defect chalcopyrite ZnGa2Te4 (space group I-4) by r2SCAN+rVV10 → E_form -0.45 eV/atom
tetragonal YFeRhGe2 (space group P4/nmm) by r²SCAN → highest magnetic moment on any atom 2.84 μB, magnetisation μ0M 0.37 T, abs(P(EF)) 21 %, ferromagnetic stabilization energy relative to the lowest competing magnetic order 9 meV per magnetic atom
tetragonal SrCaFe3RuSi4 (space group P4/nmm) by GGA-PBEsol → cell volume per atom 15.9 Å³ per atom
monoclinic MgZnScAlS5 (space group Pm) by optB86b-vdW → crystallographic density Dx 2.78 g/cm3, signed distance to the hull of all other phases (positive above) 52 meV atom⁻¹
hexagonal HfTaFe6 (space group P-6m2) by r²SCAN → bulk modulus K 178 GPa
tetragonal AgZn2InSe4 (space group I-4), light: sun, lifetime: 1, gap: own, bands: semilocal, shift: 0.58 by a device simulation on DFT inputs (remark: with an input set by hand) → solar cell efficiency 17.6 %, PV cell open circuit voltage under solar irradiation 0.72 V, short-circuit current density Jsc normalized to solar irradiance 322 mA/W, J–V curve fill factor under solar irradiation 76 %
triclinic NiTeSe5 (space group P1) by r2SCAN+rVV10 → E_form -0.07 eV/atom
cubic Sr2Ge (space group Fm-3m) by HSE → calculated band gap 0.76 eV
Ni2Pd2Au (space group P-3) by r²SCAN → crystallographic density Dx 12.65 g/cm3, signed distance to the hull of all other phases (positive above) 63 meV atom⁻¹, E_coh 4.17 eV/atom, DOS at EF 0.86 per eV per atom
La2GdScRuI5 (space group P1) by r²SCAN → cell volume per atom 36.6 Å³ per atom
tetragonal Co2NiSi (space group I-4m2), double counting: fixed, bands: r2scan, kelvin: 600 by r2SCAN+DMFT at 600 K with a fixed double counting → percentage of magnetic-ion-derived states at the poorer edge of the DMFT gap Eg, reported as 0 if Eg is zero or set by a wide band 0.00 %
BaRuO4 (space group I41/amd) by r²SCAN → magnetic moment 0.00 μB/atom
triclinic FeScSb2O6 (space group P-1) by r2SCAN+U+rVV10 → crystallographic density Dx 5.00 g/cm3, signed distance to the hull of all other phases (positive above) 67 meV atom⁻¹
monoclinic IrTeF7 (space group C2) by r2SCAN+rVV10 → magnetic moment 0.00 μB/atom
Sb2TeS2 (space group P2/c) by optB86b-vdW → magnetic moment 0.00 μB/atom
NbMnP (space group Pnma) by r²SCAN → cell volume per atom 13.5 Å³ per atom